DFT results

bare W(110), 1-hexene adsorbed, 1.13 nm² cell by transition-state theory on r²SCAN+rVV10 → activation energy for molecular desorption from the Arrhenius equation at 250 °C 2.56 eV, lg(A/s⁻¹) for desorption of the undissociated molecule, T = 250 °C 19.2, base-10 logarithm of the rate constant for desorption of the intact molecule in s⁻¹ at 150 °C -11.3, base-10 logarithm of the rate constant for desorption of the intact molecule in s⁻¹ at 250 °C -5.4, base-10 logarithm of the rate constant for desorption of the intact molecule in s⁻¹ at 350 °C -1.5, base-10 logarithm of the rate constant for desorption of the intact molecule in s⁻¹ at 450 °C 1.3
initially bare Si0.5Ge0.5(100), with buckled dimers (p(2×2)), after adsorbing 6.5 Br per nm², removal of one surface atom as GeBr4(g), 1.23 nm² cell by rev-vdW-DF2//r²SCAN+rVV10 (remark: not checked against measurements; an upper bound; one random arrangement of the alloy) → removal energy at the easiest site found, with any ligands taken from the surface 6.01 eV
hydroxylated monoclinic HfO2 (-111) facet with 2.3 terminal OH and 2.3 μ-OH groups per nm², N atom (bonded to 2 H and N, and to Hf of the surface; donating an H bond to O) of intact adsorbed N2H4, coverage 0.76 per nm² by HSE06 ΔSCF on r²SCAN+rVV10 geometries (remark: not checked against measurements) → N 1s binding energy shift relative to N bonded to 2 H and N in gas-phase N2H4 -0.30 eV
amorphous InGaZnO4, Ga atom (bonded to 4 O at 1.81 to 1.90 Å) (the lower in coupling of 2 such), defect-free, quenched sample 5 by LAK on r²SCAN geometries (remark: such values missed their lab check; a learned potential made the glass) → NQCC C_Q for Ga-71 -13.6 MHz
clean RuAl(110), Zn atom (in CH3Zn; bonded to C, and to 2 Ru of the surface) of reacted ZnMe2 (split into CH3Zn (on Ru) and CH3 (on Al and Ru)), coverage 1.00 per nm² by PBEsol ΔSCF on r²SCAN+rVV10 geometries (remark: not checked against measurements; other products may be lower) → core-level Zn 2p3/2 binding-energy shift (relative to Zn bonded to 2 C in gaseous ZnMe2, after adding the adsorbate-free surface's work function) -2.97 eV
amorphous SiO2 with 4.1 OH per nm², reaction O-H* + Ru(PhEt)(Et-chd) → O-Ru(PhEt)(Et-chd·H)* (Ru(PhEt)(Et-chd) = (1-ethyl-1,4-cyclohexadiene)(ethylbenzene)ruthenium), 1.45 nm² cell by HSE06-D3(BJ)//r²SCAN+rVV10 (remark: r2SCAN+rVV10 missed its lab check on barriers; a higher saddle may lie on the way; a lower path may exist; an approximate top, which may be no true saddle; one patch of a glass that a learned potential made; the slab has a lower form) → TS energy relative to separated reactants -0.81 eV
monoclinic As2W (C2/m), r2SCAN structure, axes b < c < a by r²SCAN + SOC → mean Fermi velocity v_F 4.25 ×10⁵ m/s
isolated Ir adatom on Ta(100) by r²SCAN+rVV10 → nearest-neighbour distance to Ta at the saddle point for the most facile hop 2.41 Å, adatom z coordinate at the saddle point of the easiest hop, with the clean surface's topmost atom at z = 0 1.95 Å, QTAIM (Bader) charge at the saddle point of the lowest-barrier hop -1.10 e, magnitude of the Hirshfeld atomic spin population N↑ − N↓ of the adatom at the easiest hop's saddle point 0.00 μB
Ge-H bond breaking in GeF3-H (etchant: HF, solvent: water), 3 further explicit waters, etchant at 1 mol/L, associative path by ωB97M-V/SMD//B3LYP-D4 (remark: this method missed its lab check) → ΔE_el(separated reactants → reactant complex) -14.5 kJ mol⁻¹, electronic energy of intermediate 1 (adduct) referenced to the infinitely separated reactants -42.9 kJ mol⁻¹, electronic energy of the second transition state relative to the separated reactants (Ge-F forms and H transfer) 0.8 kJ/mol, ΔE_elec of INT2 (adduct) vs. separated reactants -50.7 kJ mol⁻¹, electronic energy of the third transition state relative to the separated reactants (Ge-H breaks and H transfer) 29.1 kJ/mol, electronic energy of the post-reaction complex with respect to the separated reactants -77.2 kJ mol⁻¹
rutile TiO2, (100) film at +3% biaxial strain, space group Pnn2, the ideal rutile cell's axes, single domain at 0 K and fixed strain by LDA (remark: the same calculation in r2SCAN+rVV10 missed its lab check; the cell is polar, so this may be a frozen ferroelectric's response; undoped rutile TiO2 comes out much too soft) → mean static dielectric constant ε_0 184, static ε_r perpendicular to the film surface 130, static dielectric tensor component ε_aa 130, static relative permittivity along the b axis 243, static dielectric constant along c 180
step NH3* + O* → NH2* + OH* on the Si-terminated (112) facet of the tetragonal phase of MoSi2 by optB88-vdW//rev-vdW-DF2 (remark: not checked against measurements) → reaction energy relative to isolated adsorbed species, without coadsorbate interactions -0.52 eV
MoO2* on Mo(321) by detailed balance with unit sticking on optB88-vdW//rev-vdW-DF2 (remark: the same calculation in rev-vdW-DF2 missed its lab check on binding energies) → log10 k_des (s⁻¹) at 200 °C -61.1, log10 k_des (s⁻¹) at 300 °C -47.2, log10 k_des (s⁻¹) at 400 °C -37.5
HF on fluorinated α-Al2O3(1-102) (8.2 terminal and 8.2 bridging F per nm²), coverage 0.82 per nm², intact by r²SCAN+rVV10 (remark: not checked against measurements; partly dissociated, with a bond stretched by over 18%; the surface is metastable, as it has a lower form; a bond of the surface opens) → ΔE_ads (negative means binding) -1.49 eV
Si(100)-(2×1):H with one H per dimer atom, etch step (*O)(*Si)(*SiH)SiH + H(g) → (*Si)(*SiH)SiH2 + *O• (H• breaking the Si-O back bond, from the Si side; O inserted in one of its back bonds), 1.18 nm² cell by r²SCAN+rVV10 (remark: its k-points omit Γ, so the gap may be too wide) → calculated band gap of the thin slab before the reaction step, including surface states 1.86 eV
dissociative electron attachment to gas-phase SiOFBr yielding O⁻ and SiFBr by ωB97M-V//ωB97X-D3(BJ) (remark: not checked against measurements) → thermochemical reaction threshold ΔE(0 K) 3.81 eV
parallel-stacked bilayer InSe in the AbbA BccB configuration, at +1% biaxial strain, sites lettered from the bottom, anions in capitals by LDA (remark: not checked against measurements) → E_VBM − E_vac (top side) -5.746 eV, conduction band minimum relative to the top vacuum level -4.847 eV
H(ads) on Ru(0001) with an existing NH coverage of 9.8 nm⁻², 1.02 nm² cell by rev-vdW-DF2 → adsorbate net charge from Bader charge analysis -0.20 e, ΔΦ (after minus before adsorption) -0.03 eV, highest-frequency harmonic mode of the adsorbate 1248 cm⁻¹
indium-doped HfO2, antipolar orthorhombic phase (Pbca), 18.8% of cation sites doped, 4.69% of oxygen sites vacant as compensation, stress-free, one quasi-random Hf26In6O61 cell by r²SCAN (remark: not checked against measurements) → total energy difference with respect to the polar Pca2_1 polymorph -3.1 meV per formula unit
the aqueous cleavage of the Al-O bond of Al(OH)2(H2O)-OAl(OH)2(H2O) (a cluster model of Al2O3) by HO2⁻ (keeping its O-O bond), 3 further explicit waters, etchant at 1 mol/L, a path on which the metal first binds the new group by ωB97M-V/C-PCM//B3LYP-D4 (remark: this method missed its lab check; the metal has fewer neighbors than in many solids, so may react far more easily than its film; the metal may hold too few waters; ωB97M-V's barriers on metals are below measured ones; forms with a further bridge, which can be much lower, were left out) → activation free energy at 25 °C (largest rise from the reactants or any earlier minimum) 55.0 kJ mol⁻¹, log10(k_Eyring/s⁻¹) per bond at 25 °C with 1 mol/L etchant 3.1
SiClI2 → SiClI + I (gas phase) by r²SCAN-D4//ωB97X-D3(BJ) (remark: not checked against measurements) → D_0 1.76 eV
the reaction CCNH2* → CNH2* + C* on Co(0001) by harmonic transition-state theory on optB88-vdW//rev-vdW-DF2 (remark: the same calculation in rev-vdW-DF2 missed its lab check on barriers) → log10 of the rate constant of the forward reaction in s⁻¹ at 200 °C 2.7, log10 of the rate constant of the forward reaction in s⁻¹ at 300 °C 4.4, log10 of the rate constant of the forward reaction in s⁻¹ at 400 °C 5.6, log₁₀(k_−1/s⁻¹), reverse step, per site with θ = 1 for each reacting adsorbate, T = 300 °C 5.1
hexagonal CLu5Si3 (P6_3/mcm), r2SCAN structure by HSE → areal ballistic conductance for transport normal to the (0001) plane 0.391 ×10¹⁵ S/m², areal ballistic conductance for transport normal to the (10-10) plane 0.171 ×10¹⁵ S/m², areal ballistic conductance for transport normal to the (11-20) plane 0.170 ×10¹⁵ S/m², areal ballistic conductance for transport normal to the (10-11) plane 0.321 ×10¹⁵ S/m²
Si-centred dangling bond with C₃ back-bonds near the nitrogen-incorporated SiO2/4H-SiC polar-face interfaces, 0.7 Å into the 4H-SiC from interface 1, the Si face, (0001), of 4H-SiC against nitrided SiO2, total charge +1, reaction: Si-H + H on an anion → bare Si + H2 by r²SCAN + transition-state theory with a kT/h prefactor (remark: one path at one site in one model; the same calculation in HSE06 missed its lab check) → log10 of the ZPE-corrected forward rate constant in s⁻¹ at 125 °C 1.2, log10 of the ZPE-corrected forward rate constant in s⁻¹ at 400 °C 6.2
bare WC(0001), ending in W, MoOCl4 adsorbed, 0.88 nm² cell by r²SCAN+rVV10 (remark: not checked against measurements) → E_ads of the molecule (negative = bound) -3.82 eV
beta-N4Si3, Rh-for-Si substitution (Rh_Si), net spin 3 μB at charge -2 and 2 μB at charge -3, in a metastable form at charge -3 by DD-r²SCAN (remark: one charge is never the lowest (negative U); from an extrapolated curve; such barriers missed their lab check, and real ones can be far lower) → classical electron capture barrier at charge -2 from the configuration coordinate diagram 0.16 eV
single gas-phase pair of neutral Li and Ne atoms, lowest electronic state found, head-on collision, by centre-of-mass energy by scalar-relativistic ωB97M-V (remark: not checked against measurements) → closest-approach distance at 1 eV 1.469 Å, closest-approach distance at 3 eV 1.230 Å, closest-approach distance at 10 eV 0.990 Å, closest-approach distance at 30 eV 0.775 Å, closest-approach distance at 100 eV 0.524 Å, closest-approach distance at 300 eV 0.3118 Å
Ce-substituted Pca2₁ HfO2, 6.25% of cation sites, (111) film at -2% biaxial strain, one quasi-random Hf30Ce2O64 cell, uniform polarization reversal with oxygen crossing the cation planes, through Pbcm by r²SCAN+rVV10 (remark: this method missed its lab check; real films switch at far lower fields) → theoretical intrinsic coercivity from the steepest slope of the polarization-reversal path, forward 18.2 MV/cm, theoretical intrinsic coercivity from the steepest slope of the polarization-reversal path, backward 17.1 MV/cm
gaseous SnOI2⁺, doublet, cation of: diiodooxotin by ωB97X-D3(BJ) → zero-point vibrational energy 0.090 eV
the aqueous equilibrium [MoF5(H2O)] + F⁻ ⇌ [MoF6]⁻ + H2O by ωB97M-V/SMD//B3LYP-D4 with no outer waters (remark: this method missed its lab check; the method's mean absolute error on like measurements is 8.1 log units) → log10 K_assoc at T = 25 °C 24.3, standard Gibbs free energy change for the reaction at 25 °C -138.6 kJ mol⁻¹
gaseous GeH3(NHMe), name: (methylamino)germane by ωB97M-V without VV10//ωB97X-D3(BJ) (remark: not checked against measurements) → mean static electronic polarizability ⟨α⟩ 8.18 Å3
orthorhombic HfSi(111) surface (Pnma), outer planes as cut: Si/Si/Hf/Si at depths of 0.0/0.4/1.0/1.2 Å, axes: 6.9 × 3.8 × 5.2 Å by optB88-vdW//rev-vdW-DF2 (remark: not checked against measurements) → surface energy γ (at mid-range chemical potentials) 1.8 J m-2
GaN in the flat-layer P6_3/mmc-type hexagonal structure (planarity imposed), 8.33% of cation sites occupied by Gd, clamped to the wurtzite phase's (0001) plane at +3% biaxial strain, one quasi-random Ga44Gd4N48 cell by r²SCAN+rVV10 → cell volume per cation 23.16 Å3, c/a lattice parameter ratio 1.446, mean biaxial stress (tension positive) -3.8 GPa